Simulation summary

formula; symmetry; method; result
Au1 Cl1; No. 67; vdW-DF-cx; volume per atom 25.0 Å^3/atom
Al2 As1 Se6 Tl1; No. 1; HSE06 hybrid DFT; theoretical bandgap energy 1.94 eV